SiH4 adsorbed on Si-terminated MnP-type RhSi(011) (axes b < a < c) precovered with 4.4 CH2CHCH2 per nm², 1.58 nm² cell / optB88-vdW//rev-vdW-DF2 (remark: the same calculation in rev-vdW-DF2 missed its lab check on clean surfaces) / adsorption energy (negative if bound): -0.32 eV